{"formula": "otherwise hydrogen-saturated 2×1 silicon (001) surface", "case": "band of the symmetric B-H stretch of BH2 bonded to Ge and Si (one mode per cell) at the reacting site after the step BH3(g) → BH2* + H* (at the two atoms of one dimer (bare Si and bare Ge)), 2.4 nm² cell", "xc": "r²SCAN+rVV10", "remark": "the product may have lower forms", "⟨d⟩ of the stretching bonds [angstrom]": 1.204, "bond-parallel Cartesian force constant k∥ between the two bonded atoms [eV/Å²]": 20.3}
{"formula": "β-Si3N4(0001) surface terminated with 6.0 NH2 and 6.0 NH per nm²", "case": "band of the C-H stretch of CH2 bonded to C and N (the lower in wavenumber of 2 such; 4 modes per cell) at the reacting site after the step N-H* + Hf(NEtMe)4 → N-Hf(NEtMe)3* + HNEtMe, 1.5 nm² cell", "xc": "GGA-PBEsol", "remark": "the product may have lower forms", "⟨d⟩ of the stretching bonds [angstrom]": 1.119}
{"formula": "hydroxylated monoclinic ZrO2(-111), with 2.3 terminal OH, 2.3 bridging OH and 2.3 H2O per nm²", "case": "band of the O-H stretch of hydrogen-bonded OH bonded to two Zr (3 modes per cell), 1.3 nm² cell", "xc": "rev-vdW-DF2", "⟨d⟩ of the stretching bonds [angstrom]": 0.989}
{"formula": "α-cristobalite SiO2(101) with a single-silanol density of 4.9 nm⁻²", "case": "band of the antisymmetric Mo-Cl stretch of Cl bonded to Mo (one mode per cell) at the reacting site before the step O-MoCl4* + H2O → O-MoCl3(OH)* + HCl (earlier: MoCl5 binds at O-H and loses Cl as HCl), 1.6 nm² cell", "xc": "r²SCAN+rVV10", "⟨d⟩ of the stretching bonds [angstrom]": 2.246, "bond-parallel Cartesian force constant k∥ between the two bonded atoms [eV/Å²]": 14.7}
{"formula": "zinc-blende ZnS(110), with one H2S for each top Zn, a third of them split into SH and H", "case": "band of the S-H stretch of SH2 bonded to Zn (mixed with the S-H stretch of SH bonded to Zn; the highest in wavenumber of 6 such; one mode per cell), 1.2 nm² cell", "xc": "rev-vdW-DF2", "⟨d⟩ of the stretching bonds [angstrom]": 1.360}
{"formula": "(-111) facet of monoclinic HfO2 hydroxylated to 2.3 terminal and 2.3 bridging OH sites per nm²", "case": "band of the O-H stretch of hydrogen-bonded OH bonded to two Hf (one mode per cell) at the reacting site before the step O-H* + ZnEt2 → O-ZnEt* + C2H6, 1.3 nm² cell", "xc": "rev-vdW-DF2", "⟨d⟩ of the stretching bonds [angstrom]": 1.012}
{"formula": "GaN(0001) surface with 75% of the surface Ga sites terminated by OH and 25% by H2O", "case": "band of the O-H stretch of weakly hydrogen-bonded OH bonded to Ga (5 modes per cell), 1.0 nm² cell", "xc": "r²SCAN+rVV10", "remark": "the slab has an unscreened polarization field", "⟨d⟩ of the stretching bonds [angstrom]": 0.970, "bond-parallel Cartesian force constant k∥ between the two bonded atoms [eV/Å²]": 46.4, "H-bond length d(H···O) [angstrom]": 2.30}
{"formula": "bare Ru(0001) surface", "case": "band of the B-F stretch of F bonded to B and Ru (one mode per cell) at the reacting site before the step F* + BF2* → BF3 (earlier: BF3 dissociates at its bond to F), 1.0 nm² cell", "xc": "GGA-PBEsol", "⟨d⟩ of the stretching bonds [angstrom]": 1.389}
{"formula": "hydroxylated α-Al2O3(0001) slab bearing 15.3 bridging OH per square nanometer of surface", "case": "band of the O-H stretch of OH bonded to two Al (the higher in wavenumber of 2 such; 2 modes per cell) at the reacting site before the step O-H* + SiH2Cl2 → O-SiH2Cl* + HCl, 1.4 nm² cell", "xc": "r²SCAN+rVV10", "⟨d⟩ of the stretching bonds [angstrom]": 0.957, "bond-parallel Cartesian force constant k∥ between the two bonded atoms [eV/Å²]": 51.1}
{"formula": "bare AlN(10-10)", "case": "band of the antisymmetric Al-N stretch of N bonded to three Al and Si (mixed with the skeletal bend at Al bonded to four N; one mode per cell) at the reacting site after the step SiMe3(NMe2) → SiMe3* + NMe2*, 0.9 nm² cell", "xc": "r²SCAN+rVV10", "remark": "the product may have lower forms", "⟨d⟩ of the stretching bonds [angstrom]": 1.930, "bond-parallel Cartesian force constant k∥ between the two bonded atoms [eV/Å²]": 6.6, "fraction of the band's vibrational character from the assigned motion [%]": 31}
{"formula": "hydroxylated h-La2O3(0001) slab carrying 10.0 OH groups per nm²", "case": "band of the O-H stretch of weakly hydrogen-bonded OH bonded to three La (one mode per cell), 1.2 nm² cell", "xc": "rev-vdW-DF2", "remark": "one of several forms of this termination", "⟨d⟩ of the stretching bonds [angstrom]": 0.977}
{"formula": "bare Cu(111) surface", "case": "band of the C-C stretch of CH3 bonded to C (mixed with the rock of CH3 bonded to C; skeletal bend at S bonded to C and two Cu; one mode per cell) at the reacting site after the step EtSH → SEt* + H* (EtSH dissociates at a bond to H), 0.9 nm² cell", "xc": "rev-vdW-DF2", "remark": "the product may have lower forms", "⟨d⟩ of the stretching bonds [angstrom]": 1.517}